AlGaRh₂Ni₂Ti₂ in No. 115 by DFT (r2SCAN) -> ε2 at 3 eV excluding the intraband (Drude) term 20, ε2 at 5 eV excluding the intraband (Drude) term 10
ZnNa₂Si in No. 63 by DFT (r2SCAN) -> ε2 at 3 eV excluding the intraband (Drude) term 16, ε2 at 5 eV excluding the intraband (Drude) term 4.8